| formula | symmetry | functional | calculated energy gap [eV] |
|---|---|---|---|
| Na2YbCdSb2 | Pmc21 | DFT-HSE06 | 0.83 |
| AgScS2 | R3m | G0W0 with spin-orbit coupling | 2.43 |